According to r2SCAN meta-GGA, the (11-20) surface of KSn2AsBr2 [P-6m2] (8.3 Å film) has a γ_surf of 0.22 J/m².
At the r2SCAN meta-GGA level, the (100) facet of CaMnBi2 [P4/nmm] (6.8 Å thick film) (remark: not the ground state; doubtful: it includes the strain energy of another functional's geometry) shows a γ_surf of 0.76 J/m².
At the RPBE level, the (311) surface of fluorite-type CoSi2 [Fm-3m] (9.6 Å film) (remark: doubtful: it includes the strain energy of another functional's geometry) shows a γ_surf of 1.88 J/m².
According to PBE+D3(BJ)-ATM, the (10-10) facet of 1T-platinum ditelluride (3.5 Å thick film) has a γ_surf of 0.55 J/m².
According to DFT (PBEsol), the (110) facet of beta-LiPb (22.7 Å thick film) (remark: doubtful: it includes the strain energy of another functional's geometry) has a γ_surf of 0.56 J/m².
According to r2SCAN+rVV10, the (11-20) facet of ilmenite sodium metabismuthate [R-3] (8.4 Å thick film) has a γ_surf of 1.16 J/m².
At the r2SCAN meta-GGA level, the (001) facet of NiAl2 [Immm] (12.0 Å thick film) (remark: doubtful: it includes the strain energy of another functional's geometry) shows a γ_surf of 1.80 J/m².
At the PET-OMAD-S (machine-learned potential) level, the (110) facet of zinc-blende gallium mononitride (8.0 Å thick film) shows a γ_surf of 1.88 J/m².
At the DFT (PBE) level, the (11-20) surface of HfZrN2 [P-6m2] (6.3 Å film) shows a γ_surf of 2.39 J/m².
At the EAM (force field) level, the (010) facet of Ta3Mo2 [Fmmm] (6.9 Å thick film) shows a γ_surf of 2.06 J/m².
According to DFT (PBEsol), the (110) surface of Fe3Sn [Fm-3m] (8.4 Å film) has a γ_surf of 1.72 J/m².
According to DFT (PBE), the (100) facet of CaMnSi [P4/nmm] (9.8 Å thick film) has a γ_surf of 1.24 J/m².
At the DFT (PBE) level, the (11-20) surface of Cd2SSe [P3m1] (6.4 Å film) shows a γ_surf of 0.29 J/m².
According to MACE-MPA-0 (machine-learned potential), the (100) facet of scandium orthoaluminate [C2/m] (18.5 Å thick film) has a γ_surf of 0.52 J/m².
According to DFT (PBEsol), the (10-10) facet of Ta2V3Si [P63/mmc] (4.2 Å thick film) has a γ_surf of 3.22 J/m².
According to optB88-vdW, the (100) facet of FeNi4 [C2/m] (3.6 Å thick film) (remark: doubtful: it includes the strain energy of another functional's geometry) has a γ_surf of 2.73 J/m².
At the SevenNet-l3i5 (machine-learned potential) level, the (11-20) facet of AgAl [P-6m2] (5.8 Å thick film) shows a γ_surf of 0.91 J/m².
According to DFT (PBE), the (010) facet of ordered Ta0.5Nb0.5As0.5P0.5 [Imm2] (8.5 Å thick film) (remark: doubtful: it includes the strain energy of another functional's geometry) has a γ_surf of 2.57 J/m².
According to PET-OMAD-S (machine-learned potential), the (11-20) facet of ordered Mg0.4Zn0.6S [R3m] (7.7 Å thick film) has a γ_surf of 0.50 J/m².
Measurements on TiO2 (brookite, Pbca) find a mean surface energy of 1 J/m² (calorimetry). At the DFT (PBEsol) level, the (010) facet of brookite titanium(IV) oxide [Pbca] (13.8 Å thick film) shows a γ_surf of 1.02 J/m².
According to DFT (PBEsol), the (11-20) facet of Al3PAs2 [P3m1] (7.9 Å thick film) has a γ_surf of 0.84 J/m².
At the MACE-MPA-0 (machine-learned potential) level, the (101) surface of anti-ThCr2Si2-type Ce2BiO2 [I4/mmm] (7.7 Å film) shows a γ_surf of 0.73 J/m².
According to vdW-DF-cx, the (11-20) surface of In5P4Sb [R3m] (6.4 Å film) (remark: doubtful: it includes the strain energy of another functional's geometry) has a γ_surf of 0.70 J/m².
According to PET-OMat-S (machine-learned potential), the (110) facet of zinc-blende scandium(III) nitride (10.3 Å thick film) has a γ_surf of 1.51 J/m².
According to r2SCAN meta-GGA, the (110) surface of galena (PbS) [Fm-3m] (6.4 Å film) (remark: doubtful: it includes the strain energy of another functional's geometry) has a γ_surf of 0.69 J/m².
In experiments on the (001) surface of MgO (Fm-3m), the surface energy is 1.2 J/m² ((001) face, extrapolated to 0 K, cleavage or contact angle). According to DFT-LDA, the (001) surface of MgO [Fm-3m] (10.4 Å film) has a γ_surf of 1.17 J/m².
According to r2SCAN meta-GGA, the (110) surface of LiInO2 [I41/amd] (6.1 Å film) has a γ_surf of 1.58 J/m².
Experiment gives KI (Fm-3m) a surface energy of 0.139 J/m² ((001) face, extrapolated to 0 K, cleavage or contact angle). According to PBE+SOC, the (110) facet of B2 potassium iodide (6.1 Å thick film) (remark: doubtful: it includes the strain energy of another functional's geometry) has a γ_surf of 0.16 J/m².
According to SCAN, the (010) surface of In3PAsSb [Cm] (6.5 Å film) (remark: doubtful: it includes the strain energy of another functional's geometry) has a γ_surf of 0.58 J/m².
At the r2SCAN meta-GGA level, the (110) facet of VWGe2Si2 [P4/mmm] (6.8 Å thick film) shows a γ_surf of 2.05 J/m².
At the MACE-MPA-0 (machine-learned potential) level, the (010) facet of ordered Zr0.5Ti0.5Si2 [Amm2] (5.4 Å thick film) shows a γ_surf of 1.98 J/m².
At the DFT (PBEsol) level, the (100) facet of thallium gallium selenide [I4/mcm] (3.9 Å thick film) (remark: doubtful: it includes the strain energy of another functional's geometry) shows a γ_surf of 0.31 J/m².